Computed values

When SrAlSbO4 (P21/c) is calculated with r2SCAN, the V/N is 14 Å^3/atom.
When CaFeCuAs$_2$ (I-4m2) is calculated with r2SCAN, the V/N is 19 Å^3/atom.
When Zn$_2$O (P6$_3$mc) is calculated with r2SCAN, the V/N is 15 Å^3/atom.
We ran r2SCAN on HfFeCu$_2$ (P-4m2) and found that its V/N is 14 Å^3/atom.